First-principles data

Calculations on the gas-phase reaction Sb(OMe)3 + NH3 → Sb(NH2)(OMe)2 + MeOH with ωB97M(2)//PBE0-D3(BJ) (remark: not checked against measurements; the barrier from the reactants' complex may be much higher) yield an apparent enthalpy barrier of the single step at 298 K, relative to infinitely separated reactants of 55.5 kJ mol⁻¹. Calculations on HfNi4As2 in #136 (r2SCAN structure) with HSE06 + Boltzmann transport with a constant relaxation time (remark: the same calculation in r2SCAN missed its lab check on Hall coefficients for a constant mean free path) yield an ordinary Hall effect (OHE) coefficient in a weak a-axis magnetic field at 295 K (negative for electrons) of 0.200 ×10⁻¹⁰ m³/C, a weak-field ordinary Hall constant at 295 K for a c-axis field (positive if hole-like) of 4.01 ×10⁻¹⁰ m³/C and a low-field ordinary Hall constant at 295 K, averaged over field directions (positive if hole-like) of 1.47 ×10⁻¹⁰ m³/C. Calculations on a near-interface N dangling bond back-bonded to three Al atoms in Al2O3/Al0.25Ga0.75N(0001) (1.1 Å into the Al0.25Ga0.75N from interface 2, the N face, (000-1), of Al0.25Ga0.75N against Al2O3, total charge +1, reaction: among the atoms of N-H + H on an anion, a step that breaks N-H, Al-O and O-H and forms N-H and O-H) with DFT-r2SCAN (remark: one path at one site in one model; not checked against measurements) yield an energy difference between final and initial states, E_f − E_i of 0.93 eV. Calculations on a surface Si atom (bonded to Si and 2 Ge, and to C of the adsorbate; 0.5 Å below the adsorbate-free surface's top heavy atom) beside reacted AlMe3 (split into C2H6Al (on Ge and Si) and CH3 (on Si)) on bare Si0.5Ge0.5(100), with buckled dimers (p(2×2)) (coverage 0.82 per nm²) with r2SCAN+rVV10 (remark: one random arrangement of the alloy; other products may be lower) yield a bond distance R(Si–Si) of 2.42 angstrom, a shortest Si-Ge bond distance of 2.44 angstrom, a maximum bond distance r_max(Si–Ge) of 2.53 angstrom and a Si–C bond length to the adsorbate of 2.01 angstrom. With r2SCAN+rVV10, we obtain for polar orthorhombic (Pca21) HfO2 with Ca on 3.12% of the cation sites and compensating vacancies on 1.56% of the O sites (clamped to the polar phase's (001) plane at +1% biaxial strain, in its own lowest orientation, one quasi-random Hf31CaO63 cell) a volume per cation site of 33.52 Å3 and an average in-plane stress (positive = tensile, negative = compressive) of 2.3 GPa. With HSE06 on r2SCAN+rVV10 geometries, we obtain for an antiparallel bilayer of SnSe2 in AbC AcB stacking (at -2% biaxial strain, sites lettered from the bottom, anions in capitals) (remark: not checked against measurements) a site-averaged interlayer electrostatic potential difference φ_upper − φ_lower of 10.9 mV. Calculations on an O atom (bonded to 1 Al at 1.82 Å and 2 Hf at 2.07 to 2.17 Å; 1.6 Å from the defect's centre; 1.3 Å into the amorphous HfO2 from the interface) at an O vacancy (charge +1; spin moment 1 μB; 1.7 Å into the amorphous HfO2 from the interface) in a stack of amorphous Al2O3 capped with amorphous HfO2 with PBEsol ΔSCF on HSE06 geometries (remark: atoms' shifts narrowly missed their lab check; one small model of the interface; includes a wider rearrangement of the stack; the carrier is trapped on other atoms nearby) yield an initial-state contribution to the O 1s core-level shift relative to the mean line position inside defect-free amorphous HfO2 of 0.15 eV and an O 1s binding energy shift arising from final-state effects, relative to the average line inside the amorphous HfO2 in the absence of the defect of 0.21 eV. Calculations on an O atom (neighbours Zn at 1.89 Å (which has 4 O), Zn at 2.00 Å (4 O), Zn at 2.02 Å (4 O), In at 2.23 Å (6 O)) in non-crystalline InGaZnO4 formed by cooling at 270 kelvin per picosecond (defect-free, quenched sample 1, 1 eV broadening, energy scale calibrated to ZnO's measured peak) with r2SCAN with half a core hole (remark: such values missed their lab check; a learned potential made the glass) yield an E_onset (O K-edge, σ = 0.25 Mb) of 532.12 eV, an O K-edge XAS intensity-weighted average energy (IWAE, 528–548 eV) of 538.67 eV, an energy position of peak 1 of 3 in the O K-edge X-ray absorption near-edge structure of 535.2 eV, an O K-edge photoabsorption peak location (no. 2 of 3) of 538.7 eV and an energy position of peak 3 of 3 in the O K-edge absorption spectrum of 546.0 eV. With CCSD(T)//PBE0-D3(BJ), we obtain for the gas-phase reaction GaPh3 → GaPh2 + Ph (remark: not checked against measurements) a bond dissociation enthalpy at 298 K of 377.2 kJ mol⁻¹. With rev-vdW-DF2, we obtain for In_Bi in free-standing monolayer BiOCl (remark: not checked against measurements) an E_f^0 referenced to solid indium and solid bismuth of 0.17 eV. Calculations on the reaction WSF(g) → WS(g) + F(g) with r2SCAN-D4//ωB97X-D3(BJ) (remark: not checked against measurements; a ground state's spin is unsure) yield a 0 K bond dissociation energy of 6.47 eV. With r2SCAN+rVV10, we obtain for polar orthorhombic (Pca21) Hf0.5Zr0.5O2 with Gd on 6.25% of the cation sites and compensating vacancies on 1.56% of the O sites (clamped to the polar phase's (111) plane at +3% biaxial strain, in its own lowest orientation, one quasi-random Hf15Zr15Gd2O63 cell) (remark: not checked against measurements) a shortest axis of the pseudocubic unit cell of 5.128 angstrom, a median of the three pseudocubic lattice parameters of 5.140 angstrom and a longest pseudocubic lattice parameter of 5.330 angstrom.